First-principles data

| Crystal | System | Theory | Remark | ¹⁷O quadrupolar coupling constant C_Q [MHz] | η<sub>Q</sub> |
|---|---|---|---|---|---|
| amorphous indium zinc oxide with an atomic In:Zn ratio of 2:1 | O atom (bonded to 3 In and 1 Zn; 3.20 Å from the defect) at an O vacancy (charge 0; the missing O was bonded to 3 In; nearest metals In at 1.7 Å, In at 2.3 Å, In at 2.5 Å, In at 3.0 Å and In at 3.2 Å) | r2SCAN | such values missed their lab check; a learned potential made the glass; the structure isn't a minimum in HSE06 | -2.14 | 0.43 |
| amorphous indium gallium oxide with an atomic In:Ga ratio of 1:5 | O atom (bonded to 1 In and 2 Ga; 3.45 Å from the defect) at an O vacancy (charge 0; the missing O was bonded to 1 In and 2 Ga; nearest metals Ga at 1.6 Å, Ga at 2.1 Å, In at 2.2 Å, Ga at 3.0 Å and Ga at 3.3 Å) | r2SCAN | such values missed their lab check; a learned potential made the glass | 5.55 | 0.23 |